With r2SCAN + harmonic transition-state theory, we obtain for regular O site near the interface between amorphous In2O3 and amorphous HfO2 on top of it (1.3 Å into the amorphous In2O3 from interface 1, total charge +1, reaction: O-H → H on another O, sought towards the channel's middle) (remark: one path at one site in one model; only H's modes are counted; no tunnelling; not checked against measurements) a kinetic isotope effect on the reverse rate, hydrogen over deuterium (at 125 °C) of 3.6 and a kinetic isotope effect on the reverse rate, hydrogen over deuterium (at 400 °C) of 2.3.